Calculated properties

We ran vdW-DF-C09 on the orthorhombic AgCuAu2Sn2(110) surface [No. 67] (d_slab = 5.3 Å) and found that its theoretical electronic band gap is 0.00 eV.